DFT results

ordered Ga₀.₅Al₀.₅As (Pmc2₁) was studied in GGA-PBEsol, where its mean atomic volume equals 23.0 Å3/atom. Within r²SCAN, SiGeN₂O (P2₁) is found to have a mean atomic volume of 12.8 Å3/atom. Within PBE+D3(BJ), SnPtS₃Se (Pm) is found to have a mean atomic volume of 20.8 Å3/atom. Within SevenNet-0 (machine-learned potential), ordered Ge₀.₂₅Sn₀.₇₅O₂ (Pmmm) is found to have a mean atomic volume of 11.9 Å3/atom. Within rev-vdW-DF2, SnGeS₂Se₂ (C2/m) is found to have a mean atomic volume of 23.5 Å3/atom. Pd₄Ni₂Sn₂Ge (Pm) was studied in MACE-MPA-0 (machine-learned potential), where its mean atomic volume equals 15.9 Å3/atom. ordered GaAs₀.₅P₀.₅ (Cm) was studied in MACE-MPA-0+D3(BJ) (machine-learned potential), where its mean atomic volume equals 21.6 Å3/atom. LaMnSi (P4/nmm) was studied in PET-OMat-S (machine-learned potential), where its mean atomic volume equals 20.8 Å3/atom. Ag₂Au₃In₅ (Pm) was studied in r²SCAN, where its mean atomic volume equals 21.7 Å3/atom. Within r²SCAN, LiAg3 (P63/mmc) is found to have a mean atomic volume of 16.6 Å3/atom. In4TeSeS2 (Pm) was studied in rev-vdW-DF2, where its mean atomic volume equals 29.9 Å3/atom. WMo₅ (P4/mmm) was studied in EAM (force field), where its mean atomic volume equals 15.7 Å3/atom.